DFT-PBEsol gives TaNiPt [Pmmn] a formation energy per atom of -0.54 eV/atom.
DFT-PBEsol predicts that ordered CsMgZn₃As₁.₅P₁.₅ [C2] has a formation energy per atom of -0.38 eV/atom.
N12-SX predicts that substitutional arsenic on the silicon site in Co₃Si [P6₃/mmc] (1 in every 6 substituted) has a mean density of states in a window of roughly ±0.4 eV centred on EF of 0.473 states/eV per atom.
r²SCAN+rVV10+SOC predicts that a neutral tin vacancy in Ag₇Sn [Fm-3m] (32 atoms/cell) has a mean density of states in a window of roughly ±0.4 eV centred on EF of 0.277 states/eV per atom.
hybrid DFT (HSE06) predicts that a neutral palladium vacancy (site 1 of 4) in Cu₃Pd₇ [C2/m] (Pd-rich limit, 30-atom supercell) (remark: doubtful: it includes the strain energy of another functional's geometry) has a defect formation energy of 1.25 eV.
hybrid DFT (HSE06) gives substitutional sulfur on the selenium site (site 2 of 5) in a sheet of ordered W₀.₄Mo₀.₆Se₂ (1 in every 20 substituted) a cell length a of 3.278 angstrom, a b lattice parameter of 28.38 angstrom, a z_max − z_min of the atomic positions of 3.380 angstrom, a doped-site bond distance d_avg, averaged over the 3 nearest neighbours of 2.391 angstrom and a relative variation of the area per atom of -0.421 %.
DFT-PBEsol gives a (100)-oriented surface of CaIrNiP₂ [I-4m2] (9.9-Å-thick slab) a mean density of states in a window of roughly ±0.2 eV centred on EF of 0.512 states/eV per atom.
DFT (r2SCAN) predicts that Zn substituting for As in Pt5NiAs [Pmmm] (1 in 4) has a mean density of states in a window of roughly ±0.4 eV centred on EF of 0.723 states/eV per atom, a cell spin magnetic moment of 0.000 μ_B and a maximum site-projected spin moment of 1.316 μ_B.